Compound & Space group & Case & Method & Remark & Result \\
\hline
Mn$_3$GaVSe$_8$ & R3m & (0001)-plane biaxial strain: +0.5% & MACE-MPA-0 (machine-learned potential) & - & average volume per atom 21.6 Å³ per atom \\
Y$_3$Mg$_4$Al$_2$ & C2/m & - & r2SCAN & - & average volume per atom 24.4 Å³ per atom \\
Fe$_2$Se$_3$ & R-3 & - & PET-OMat-S (machine-learned potential) & without LO-TO splitting & highest Γ-point phonon frequency 237 1/cm \\
C$_6$H$_{18}$N$_8$O$_6$S$_2$ & P-1 & -3.6% equibiaxial strain in (001), other strain components zero & rVV10 & - & total energy per atom referenced to zero strain 4.458 meV per atom; average in-plane stress (tensile positive) -2.476 GPa \\